Simulation summary

Crystal & Space group & Theory & Formation energy [eV per atom] \\
\hline
hexagonal NaWN$_2$ & P6$_3$/mmc & r2SCAN meta-GGA & -0.5 \\